First-principles data

At the SevenNet-l3i5 (machine-learned potential) level, SnSc2Te4 (tin scandium telluride) (R-3m, no. 166) (remark: doubtful: it includes the strain energy of another functional's geometry) shows a total-energy difference E − E_I-4m2 of 447.9 meV per atom.